a-SiO$_2$ with a free-OH surface coverage of 1.4 groups/nm², etch step (*O)SiF3 + HF(g) → *OH + SiF4(g) (HF breaking the last Si-O back bond, with a neighbouring group of the surface as the proton's relay; once the site has reacted with 2 HF), initial coordination shell of the reacting Si: 3 F at 1.56, 1.57 and 1.58 Å plus 1 O at 1.59 Å, scissile bond 1.59 Å, supercell area 1.45 nm² by HSE06-D3(BJ)//r²SCAN+rVV10 with a ωB97M-V cluster correction (remark: r2SCAN+rVV10 missed its lab check on barriers; a higher saddle may lie on the way; one patch of a glass that a learned potential made; one site of one small amorphous model; the saddle covers only a later part of the step; the saddle covers only part of the step; the surface is metastable, as it has a lower form) → reverse barrier from the adsorbed products 1.89 eV